First-principles data

| crystal | symmetry | case | method | result |
|---|---|---|---|---|
| Ca5Sb3 | P63/mcm | (10-10) surface, ending in CaSb over Ca | r²SCAN+rVV10 | E_vac − E_F 2.8 eV |
| Ruddlesden-Popper Ba3Zr2S7 | I4/mmm | (100) facet, top layer Ba3Zr2S7, then Ba3Zr2S7 | r²SCAN+rVV10 | occupied surface-state level above the bulk VBM 0.44 eV; half the trace of the surface stress tensor (tensile positive) 0.7 N/m |